| Crystal | Space group | Theory | Remark | Energy relative to the composition-weighted average of Ca₄MgS₅ and Ca₄MgTe₅ in their Immm forms [meV/atom] |
|---|---|---|---|---|
| Ca₄MgTeS₄ | Immm | SCAN | doubtful: it includes the strain energy of another functional's geometry | 49.03 |